crystal	space group	theory	quadrupole coupling size (Ni) [MHz]	highest NQR line (Ni) [MHz]	field gradient Vzz (B) [×10²¹ V/m²]	field gradient's asymmetry (B)	quadrupole coupling size (B) [MHz]	highest NQR line (B) [MHz]
Ba2Ni(BO3)2	R-3m	r²SCAN+U	1.14	0.573	2.60	0.00	2.56	1.28